DFT results

formula & space group & case & functional & remark & result & experiment \\
\hline
L10 NiFe & P4/mmm & (110) surface, 8.8 Å film & PBE & - & net magnetic moment μ 1.68 μ_B/atom & - \\
trigonal Ge$_2$Si & P3m1, No. 156 & neutral Si-site vacancy ($\mathrm{V_{Si}}$) (site 2 of 2), 24-atom cell & r2SCAN & - & average outward breathing displacement of the defect's nearest neighbours -0.089 Å; largest displacement of a host atom 0.343 Å & - \\
rhombohedral indium gallium oxide InGaO$_3$ & R3c, No. 161 & - & PBEsol & - & formation energy per atom -1.75 eV atom⁻¹ & - \\
orthorhombic titanium disulphide (TiS$_2$) & Pca2$_1$, No. 29 & (010) surface plane, 11.8 Å film & PBE & doubtful: the cell may not be fully relaxed & work function 5.41 eV & - \\
monoclinic Si$_7$Ge$_6$Sn & Cm, No. 8 & Al substituting for Si ($\mathrm{Al_{Si}}$) (site 6 of 7), 1 in 21 & PET-OMat-S (machine-learned potential) & - & ΔE$_{sub}$ 0.12 eV & - \\
hexagonal titanium (Ti) & P6/mmm, No. 191 & - & LDA (VWN) & - & DOS near E$_F$ (about ±0.2 eV) 0.983 states/eV per atom; Fermi-surface average of v$_F$ 2.323 10⁵ m/s & - \\
In2GaAl3P3N3 & Cm & - & SevenNet-0 (machine-learned potential) & - & VRH shear modulus G 29.17 GPa; aggregate Young's modulus Y (VRH) 78.27 GPa; maximum zone-centre vibrational frequency of the computational cell 522.1 cm^-1; energy relative to the composition-weighted average of In$_2$GaAl$_3$N$_6$ and In$_2$GaAl$_3$P$_6$ in their P31m forms 177.3 meV/atom; ν$_H$ 0.342; estimated Vickers hardness (empirical correlation) 4.405 GPa & - \\
trigonal tantalum vanadium carbide TaVC & P3m1, No. 156 & neutral C-site vacancy ($\mathrm{v_{C}}$), 27-atom cell, from the pure elements & SevenNet-l3i5 (machine-learned potential) & - & ΔE$_f$ 2.20 eV & - \\
cubic calcium difluoride (CaF$_2$) & Fm$\bar{3}$m, No. 225 & (111) surface plane, 9.4 Å film & SevenNet-l3i5 (machine-learned potential) & - & surface energy γ 0.39 J m⁻² & surface energy 0.45 J/m² ((111) face, 298 K) \\
monoclinic magnesium zinc oxide Mg$_3$ZnO$_4$ & C2/m, No. 12 & - & PET-OMAD-S+D3(BJ) (machine-learned potential) & - & mean atomic volume 9.2 Å³ per atom & - \\
PbSi5 & P3m1 & - & PBEsol & - & DOS near E$_F$ (about ±0.2 eV) 0.159 states/eV per atom & - \\
TiO2(B) & C2/m & (001) surface, 19.0 Å film & PBE & - & ⟨d$_{NN}$⟩ 1.863 Å; geometric slab thickness excluding atomic radii 17.34 Å; shortest interatomic distance d$_{min}$ 1.771 Å & - \\
monoclinic In$_6$P$_4$SbAs & C2, No. 5 & - & PET-MAD-S 1.6 (machine-learned potential) & - & mean atomic volume 27.5 Å³ per atom & - \\
zinc-blende GaN & F-43m & P substituting for N, 1 in 16 & PBEsol & - & lattice constant a 4.555 Å; ⟨d$_{NN}$⟩ (dopant site, 4-fold coordination) 2.215 Å; volume change per atom 3.930 % & - \\
tetragonal Hf-Ag compound Hf$_2$Ag & I4/mmm, No. 139 & (001) surface plane, 17.7 Å film & PBEsol & - & calculated energy gap 0.00 eV & - \\
trigonal W$_2$Nb$_2$Se$_5$Te$_3$ & P3m1, No. 156 & - & TPSS & - & DOS near E$_F$ (about ±0.4 eV) 0.437 states/eV per atom & - \\